DFT results

orthorhombic AlZn$_{11}$Sc (No. 44), species: H2O by r²SCAN => energy release (−ΔE) on reactive uptake of H$_{2}$O 3.25 eV per molecule, first-step H$_{2}$O uptake by mass 1.5 %